First-principles data

With r2SCAN ΔSCF on r2SCAN+rVV10 geometries, we obtain for a Pt atom (bonded to 5 C, and to N of the surface) of intact adsorbed Pt(MeCp)Me3 on clean β-Si₃N₄(0001) slab (coverage 0.67 per nm²) (remark: not checked against measurements; the surface is metastable, as it has a lower form; partly dissociated, with a bond stretched by over 18%; at best metastable, as a reacted form is lower; less sure for a transition metal in a compound) a core-level Pt 4f7/2 binding-energy shift (relative to Pt bonded to 8 C in gaseous Pt(MeCp)Me3) of 0.63 eV, an initial-state part of the Pt 4f7/2 shift (relative to Pt bonded to 8 C in gaseous Pt(MeCp)Me3) of 1.85 eV and a final-state (screening) part of the Pt 4f7/2 shift (relative to Pt bonded to 8 C in gaseous Pt(MeCp)Me3) of -1.22 eV.